Pd4Ni in I4/mmm, +2% uniaxial strain along [110] / LDA / calculated E_gap 0.00 eV